DFT results

[TM] Ba2Sr2ZnHgBi4 in Cm (remark: doubtful: it includes the strain energy of another functional's geometry): energy of mixing from BaSrZnBi2 and BaSrHgBi2 in the Cmc21 structure = 1.947 meV/atom